Calculated properties

tetragonal Ga2SiSe [I-42d, No. 122], +1% biaxial strain in the (100) plane, other dimensions held by PBEsol+D3 -> strain energy 1.822 meV atom⁻¹, avg. in-plane stress (+ = tension) 1.359 GPa
monoclinic ZrHfS3Te [Cm, No. 8], +1.5% biaxial strain in the (100) plane, other dimensions held by rVV10 -> strain energy 4.355 meV atom⁻¹, avg. in-plane stress (+ = tension) 1.821 GPa
trigonal HgSe [P3_221, No. 154], -2.25% uniaxial strain along [1-100], other dimensions held by SevenNet-l3i5 (machine-learned potential) -> strain energy 0.932 meV atom⁻¹, σ_uniaxial (tensile > 0) -0.490 GPa
trigonal Cd3Se2Te [P3m1, No. 156], +3% biaxial strain in the (0001) plane by rSCAN -> strain energy 12.45 meV atom⁻¹, avg. in-plane stress (+ = tension) 2.194 GPa
trigonal RhLiNa2H6 [P-3m1, No. 164], +0.8% biaxial strain in the (0001) plane by DFT-PBEsol -> strain energy 0.231 meV atom⁻¹, avg. in-plane stress (+ = tension) 0.470 GPa
AlSb [F-43m], -1.5% biaxial strain in the (110) plane by PET-OMAD-S (machine-learned potential) -> strain energy 4.301 meV atom⁻¹, avg. in-plane stress (+ = tension) -1.594 GPa
monoclinic AuAgBaF6 [C2, No. 5], +6.75% shear strain between [001] and [010] by SevenNet-l3i5 (machine-learned potential) -> strain energy 0.559 meV atom⁻¹, shear stress component 0.159 GPa
orthorhombic Ga3InSb3As [Pmm2, No. 25], -0.75% uniaxial strain along [100] by MACE-MPA-0 (machine-learned potential) -> strain energy 0.306 meV atom⁻¹, σ_uniaxial (tensile > 0) -0.447 GPa